Simulation summary

Calculations on Rb2PdPo2 (Immm) with HSE06 yield a computed direct gap Eg^dir of 1.61 eV, a density ρ of 6.03 g/cm^3 and a ΔE vs. competing phases of -5 meV per atom.
Calculations on rhombohedral Li3Y2P3 (No. 166) with HSE06 yield a computed direct gap Eg^dir of 1.34 eV.
Experiment gives Ba3ZnTa2O9 (perovskite) a density of 7.92 g/cm³ (sintered ceramic, 1650 C, 2 h). Calculations on hexagonal Ba3ZnTa2O9 (No. 194) with r2SCANh yield a computed direct gap Eg^dir of 4.89 eV, a computed energy gap including spin-orbit interaction of 4.81 eV, a density ρ of 7.63 g/cm^3 and a ΔE vs. competing phases of 34 meV per atom.
With r2SCAN+D4, we obtain for triclinic (POCl3)(Cl2) (No. 2) a computed direct gap Eg^dir of 3.10 eV.